Compound  Space group  Method  Calculated band gap [eV]
TiMoSi2C4  P3m1  hybrid DFT (HSE06)  0.00
Zr2CN  Pmma  DFT (r2SCAN)  0.00